Simulation summary

With HSE06, we obtain for the trigonal Co₂Ga₂Ge (101̄0) surface in No. 164 (10.2 Å thin film) (remark: doubtful: it includes the strain energy of another functional's geometry) a γ_surf of 1.9 J/m².
With vdW-DF, we obtain for a Fe dopant on an In site (Fe_In) in chalcopyrite AgInTe₂ (1/10 substitution) (remark: doubtful: it includes the strain energy of another functional's geometry) a substitution energy of 1.4 eV.
Calculations on a Br dopant on a P site (Br_P) in wurtzite BP in No. 186 (dopant: Br, 6.25%) with HSE12 (remark: doubtful: the cell's symmetry or starting geometry may have kept it from a lower structure) yield a calculated widest band gap in the vicinity of the Fermi level of 1.094 eV and a calculated HOMO-LUMO gap of 0.330 eV. When undoped BP (adamantine, F-43m) is measured, the band gap is 2.0 eV (300 K).
Calculations on orthorhombic NaCa₃Bi₂H in No. 71 with PET-OMat-S (machine-learned potential) yield a cell volume per atom of 27 Å^3/atom.
With HSE12s, we obtain for rhombohedral Ca₂Rh₃AgO₈ in No. 160 a calculated widest band gap in the vicinity of the Fermi level of 2.357 eV.
Calculations on an I dopant on a S site (I_S) (site 6 of 6) in triclinic Mo₃ReS₆Te₂ in No. 1 (1/12 substitution) with r2SCAN+D3(BJ) yield an a-axis length of 3.254 Å, a cell length b of 5.654 Å, a c-axis lattice parameter of 13.78 Å, an average nearest-neighbor distance at the 3-coordinate dopant site of 2.789 Å and a ΔV_atom/V_atom of 3.951 %.
Calculations on Sr2ZnNP in P21/m with PBEsol yield a ρ_calc of 4.478 g/cc, an average nearest-neighbor distance of 2.252 Å, an a-axis length of 6.749 Å, a cell length b of 3.919 Å, a c-axis lattice parameter of 8.411 Å and an interaxial angle β in the conventional cell of 107.8 degrees.
Calculations on cubic FeNi₂O₄ in No. 227 with PBEsol (remark: doubtful: two programs disagree under PBEsol) yield an electronic DOS in a window of about ±0.4 eV centered on the Fermi energy of 0.486 states/eV per atom.
With WC, we obtain for trigonal Ni₉Hf₄Ti₅ in No. 157 (remark: doubtful: it includes the strain energy of another functional's geometry) an enthalpy of formation of -0.4 eV atom⁻¹.
Calculations on the (11-20) surface of VZrCN in R-3m (7.7 Å film) with r2SCAN yield an electronic DOS in a window of about ±0.2 eV centered on the Fermi energy of 0.486 states/eV per atom.
With vdW-DF3-opt2, we obtain for I substituting for Te (site 1 of 2) in Cd7S2Se3Te2 in Cm (1 in 6) (remark: doubtful: it includes the strain energy of another functional's geometry) a substitution energy of -0.1 eV.
Calculations on tetragonal Ni₇GeSb₂P₂ in No. 139 with rev-vdW-DF2 yield an electronic DOS in a window of about ±0.4 eV centered on the Fermi energy of 0.443 states/eV per atom.